First-principles data

Q: What does DFT-HSE06 give for rhombohedral In2ZrI6 (indium zirconium iodide) [R-3]?
A: The theoretical band gap is 1.97 eV.

Q: What does MS2 give for tetragonal intermetallic Sc4Au3Cu [P4/mmm]?
A: The density of states within about 0.2 eV of the Fermi level is 0.638 states/eV per atom.

Task: estimate the DFT-HSE06 result for monoclinic Sr2NbN3 (strontium niobium nitride) [C2/c] (-1% biaxial strain in the (001) plane).
Answer: theoretical smallest direct gap 3.488 eV, energy relative to the unstrained cell 1.877 meV/atom and mean in-plane stress, positive in tension -1.564 GPa

Task: estimate the DFT-PBEsol result for orthorhombic intermetallic V2Co3Ni3 [Pmmm].
Answer: magnetic moment 0.08 μB per atom

Q: What does DFT-r2SCAN give for cubic intermetallic CrCo [Pm-3m] (on the lattice of CrAl)?
A: The bulk modulus is 30 GPa.

Q: What does PET-OMat-S (machine-learned potential) give for hexagonal NbCo3B2 (niobium cobalt boride) [P6/mmm]?
A: The shear modulus (Hill average) is 147.3 GPa, the Young's modulus (Hill average) is 371.8 GPa, the elastic constant C11 is 426.4 GPa, the elastic constant C12 is 129.1 GPa, the elastic constant C13 is 206.2 GPa and the elastic constant C33 is 409.1 GPa.

Task: estimate the DFT-PBEsol result for tetragonal intermetallic Pt2Ni3 [I4/mmm].
Answer: density 15.18 g/cm³, mean distance to the nearest neighbour 2.537 Å, lattice constant a 2.659 Å, lattice constant c 17.52 Å and mean distance from the Ni site to its 12 nearest neighbours 2.586 Å

Q: What does DFT-PBEsol give for hexagonal KLuO2 (potassium lutetium oxide) [P63/mmc] (at 10 GPa)?
A: The volume is 13.7 Å³ per atom.

Q: What does WC give for tetragonal AlBN2 [P-4m2] (+3% biaxial strain in the (110) plane, other dimensions held)?
A: The electron effective mass is 0.41 electron masses.

Task: estimate the r²SCAN+D3(BJ)-ATM result for triclinic ZrTi3B2 (zirconium titanium boride) [P-1] (+1.5% biaxial strain in the (100) plane).
Answer: density of states within about 0.4 eV of the Fermi level 0.708 states/eV per atom, energy relative to the unstrained cell 6.528 meV/atom and mean in-plane stress, positive in tension 4.853 GPa

Task: estimate the DFT-PBEsol result for CrTe2 [Pnnm] (+1% biaxial strain in the (001) plane, other dimensions held) (remark: not the ground state).
Answer: density of states within about 0.2 eV of the Fermi level 0.553 states/eV per atom, largest spin moment on one atom 2.374 μB, energy relative to the unstrained cell 2.561 meV/atom and mean in-plane stress, positive in tension 1.768 GPa

Task: estimate the DFT-PBEsol result for orthorhombic intermetallic LaPtPd2Ga2 [Cmmm] (-2.4% biaxial strain in the (010) plane).
Answer: volume 17.4 Å³ per atom